Calculations on ScCo8 (I4/mmm) with r2SCAN yield a hyperbolic spectral bandwidth Δ(ħω) of 0.00 eV and an average interband ε₂ between 800 and 2500 nm of 56.